Q: What does SevenNet-0 (machine-learned potential) give for SnGeSiO6 in P2 (remark: without LO-TO splitting)?
A: The maximum zone-center phonon frequency (no LO-TO splitting) is 1063 cm⁻¹.